Simulation summary

WTiV2O8 (Cmmm) was studied in PBE, where its theoretical bandgap energy equals 0.00 eV.

Within r2SCAN, monoclinic HfZrS₄ (P2₁/c, #14) is found to have a theoretical bandgap energy of 0.71 eV.